First-principles data

## cubic IrFe2Ti in No. 216, silver substituting for iridium, site fraction 1/8
DFT-r2SCAN results
remark: doubtful
substitution energy: 2.5 eV

## monoclinic K2P2O5F2 in No. 15, cesium substituting for potassium, site fraction 1/8
DFT-PBEsol results
remark: doubtful: the cell isn't fully relaxed
substitution energy: 0.1 eV

## orthorhombic InCuSiO4 in No. 74, gallium substituting for silicon, site fraction 1/6
r2SCAN+D3(BJ) results
remark: doubtful: it includes the strain energy of another functional's geometry
substitution energy: 2.5 eV

## orthorhombic ordered Hg0.25Zn0.75Se0.25Te0.75 in No. 38, gallium substituting for zinc (next to 1 Se and 3 Te), site fraction 1/12
MACE-MPA-0+D3(BJ) (machine-learned potential) results
substitution energy: 0.5 eV

## ZrNb3V8 in P3m1, Ta substituting for V (site 2 of 4), 1 in 24
DFT-r2SCAN results
substitution energy: 0.2 eV

## triclinic Zn2Hg3Cd2Te7 in No. 1, gallium substituting for mercury (site 3 of 3), site fraction 1/6
DFT-PBEsol results
remark: doubtful
substitution energy: 0.3 eV

## A15 Nb3Te, sodium substituting for niobium, site fraction 1/24
DFT-PBEsol results
substitution energy: 2.6 eV

## cubic Sc4C3 in No. 220, bismuth substituting for scandium, site fraction 1/16
WC results
remark: doubtful: it includes the strain energy of another functional's geometry
substitution energy: 4.2 eV

## ScTiPd6 in P4/mmm, Co substituting for Pd (next to 8 Pd and 4 Ti), 1 in 24
PET-OMat-S (machine-learned potential) results
substitution energy: 0.8 eV

## orthorhombic Sn2CaO4 in No. 74, gallium substituting for tin (6-fold site), site fraction 1/8
DFT (LDA) results
remark: doubtful: it includes the strain energy of another functional's geometry
substitution energy: -0.3 eV

## monoclinic beryllium diphosphide in No. 15, scandium substituting for beryllium (site 2 of 2), site fraction 1/8
vdW-DF3-opt1 results
remark: doubtful: it includes the strain energy of another functional's geometry
substitution energy: 1.1 eV

## tetragonal SnCu2Au2 in No. 127, antimony substituting for tin, site fraction 1/6
DFT-PBEsol results
substitution energy: 0.4 eV

## tetragonal Pd5MnAs in No. 123, silicon substituting for arsenic, site fraction 1/4
r2SCAN+rVV10 results
substitution energy: -0.6 eV

## monoclinic Al3Sc4N7 in No. 8, oxygen substituting for nitrogen (site 4 of 7), site fraction 1/21
r2SCAN+D3(BJ) results
remark: doubtful
substitution energy: -2.7 eV

## scheelite-type lutetium orthovanadate in No. 88, silver substituting for lutetium, site fraction 1/8
DFT-HSE06 results
substitution energy: 12.5 eV

## tetragonal Al2BeSiN4 in No. 121, tin substituting for aluminum, site fraction 1/16
OFR2 results
remark: doubtful: it includes the strain energy of another functional's geometry
substitution energy: 5.8 eV